DFT results

Crystal & Symmetry & Case & Functional & Remark & Surface energy [J/m²] \\
\hline
Cs$_{3}$PtO$_{4}$(100) & I4/mmm & d$_{slab}$ = 13.5 Å & r2SCAN meta-GGA & - & 0.4 \\
ScRhCuSi$_{2}$(100) & I-4m2 & d$_{slab}$ = 7.7 Å & HSE06 hybrid DFT & doubtful: it includes the strain energy of another functional's geometry & 1.8 \\
Au$_{4}$CuGa(010) & Cmmm & d$_{slab}$ = 10.9 Å & r2SCAN meta-GGA & - & 0.9 \\
V$_{9}$Ir(100) & C2/m & d$_{slab}$ = 6.0 Å & r2SCAN meta-GGA & doubtful: it includes the strain energy of another functional's geometry & 3.3 \\
Nb$_{4}$Ru$_{5}$Co(010) & C2/m & d$_{slab}$ = 8.4 Å & r2SCAN meta-GGA & - & 2.6 \\
CdInSbSe & R3m & (11-20) surface, 6.7 Å film & r2SCAN meta-GGA & - & 0.4 \\
Y$_{6}$In$_{2}$C(111) & Fm-3m & d$_{slab}$ = 11.2 Å & r2SCAN+D3(BJ)-ATM+SOC & doubtful: it includes the strain energy of another functional's geometry & 1.2 \\
ordered W$_{0.5}$Mo$_{0.5}$GeSi(010) & Amm2 & d$_{slab}$ = 4.6 Å & r2SCAN meta-GGA & - & 2.0 \\
Sc$_{3}$Ru$_{2}$Al(110) & P4/mmm & d$_{slab}$ = 6.9 Å & r2SCAN+SOC & - & 1.9 \\
Cd$_{2}$ZnSeTe$_{2}$(100) & I-4m2 & d$_{slab}$ = 8.8 Å & r2SCAN meta-GGA & - & 0.3 \\
Na$_{3}$GaI$_{4}$(100) & I4/mmm & d$_{slab}$ = 6.4 Å & DFT (PBEsol) & - & 0.1 \\
rhombohedral Ni$_{3}$Se$_{2}$(0001) & R32 & d$_{slab}$ = 9.5 Å & DFT-LDA & doubtful: it includes the strain energy of another functional's geometry & 1.6 \\
MgScGa(100) & Pnma & d$_{slab}$ = 13.0 Å & r2SCAN meta-GGA & - & 1.4 \\
Ga3NAsSb & Imm2 & (100) surface, 11.2 Å film & DFT (PBEsol) & - & 0.3 \\
Ca$_{2}$ScSbO$_{6}$(010) & P2$_{1}$/c & d$_{slab}$ = 5.6 Å & r2SCAN meta-GGA & - & 1.4 \\
YSc$_{2}$Ni$_{3}$(110) & P4/mmm & d$_{slab}$ = 6.8 Å & PET-OMat-S (machine-learned potential) & - & 1.1 \\